First-principles data

When a (110) slab of AlIrMgRh [F-43m, No. 216] (10.7 Å thick) is calculated with r²SCAN+SOC, the E_vac − EF is 4.50 eV.
When the (110) surface of beta-PbO2 [P42/mnm] (3.5 Å film) is calculated with r²SCAN, the mean nearest-neighbour distance is 2.153 Å, the z_max − z_min of the slab's atomic positions is 2.655 Å and the shortest interatomic distance is 2.144 Å.
We ran r²SCAN+SOC on neutral aluminum on the hafnium site (Al_Hf) (6-fold site) in Al2C5Hf2Si2 [R3m, No. 160] (pure-element reservoirs, 44-atom supercell) and found that its defect formation enthalpy ΔHf is 2.92 eV.
We ran r²SCAN on a (110) slab of MoPdV2 [P4/mmm, No. 123] (10.8 Å thick) and found that its density of states within about 0.2 eV of the Fermi energy is 1.003 states/eV per atom.